First-principles data

| compound | case | method | remark | final polar angle of the scattered Ar atom relative to the surface normal [degrees] | scattering angle θ of reflected argon (from the direction of incidence) [degrees] |
|---|---|---|---|---|---|
| (0001) face of α-quartz SiO₂ bearing 9.7 geminal Si–OH per nm², after 5.6 HCl per nm² were added | one impact of a neutral 25 eV Ar atom, impinging along the normal, aimed 0.1 Å from the highest Si, with the line 1.22 Å from an Cl atom 0.6 Å over the top and 0.10 Å from an Si atom 1.1 Å under the top, surface at 0 K | r2SCAN molecular dynamics | not checked against measurements; one trajectory, not a mean | 14 | 166 |